We ran PBEsol on r2SCAN geometries on interstitially incorporated P in amorphous TaN (relaxation started from the biggest holes in the network, averaged over sites) (remark: the same calculation in r2SCAN missed its lab check; a learned potential made the glass; the glass settled further at some sites; single hops understate the barrier to diffusion) and found that its lowest hopping barrier (single jump) is 1.86 eV and its dissolution energy at the saddle point of the lowest-barrier hop, relative to bulk P is 1.74 eV.